Zn_6 on one layer of hexagonal BN (h-BN), most stable of the structures adsorbed flat; r²SCAN+rVV10; shortest Zn-Zn distance within the cluster: 2.57 Å; shortest distance to a surface B atom: 3.21 Å; net Bader charge on the cluster: 0.09 e; net Hirshfeld spin moment on the cluster: 0.0 μB; adhesion energy against the free cluster frozen in this shape (positive if bound): 0.96 eV
a 5-atom Zn cluster on bare β-Mo2N(001), lowest heaped or upright form; DFT (PBEsol); shortest Zn-Zn distance within the cluster: 2.52 Å; shortest distance to a surface N atom: 2.11 Å; net Bader charge on the cluster: -0.08 e; net Hirshfeld spin moment on the cluster: 0.0 μB; adhesion energy against the free cluster frozen in this shape (positive if bound): 6.50 eV
Zn_3 on clean GaAs(110), lowest in energy among the heaped or upright isomers; r²SCAN+rVV10; shortest Zn-Zn distance within the cluster: 2.51 Å; shortest distance to a surface Ga atom: 2.48 Å; net Bader charge on the cluster: 0.45 e; net Hirshfeld spin moment on the cluster: 0.0 μB; adhesion energy against the free cluster frozen in this shape (positive if bound): 2.48 eV
a 3-atom Zn cluster on Cu(100), lowest flat-lying form; r²SCAN+rVV10; shortest Zn-Zn distance within the cluster: 2.54 Å; shortest distance to a surface Cu atom: 2.43 Å; net Bader charge on the cluster: 0.36 e; net Hirshfeld spin moment on the cluster: 0.0 μB; adhesion energy against the free cluster frozen in this shape (positive if bound): 5.44 eV
Zn_3 cluster supported on bare rutile TiO<sub>2</sub>(110), lowest in energy among the heaped or upright isomers; r²SCAN+rVV10 (remark: depends on the slab's thickness); shortest Zn-Zn distance within the cluster: 2.48 Å; shortest distance to a surface O atom: 2.03 Å; net Bader charge on the cluster: 1.43 e; net Hirshfeld spin moment on the cluster: 0.0 μB; adhesion energy against the free cluster frozen in this shape (positive if bound): 1.69 eV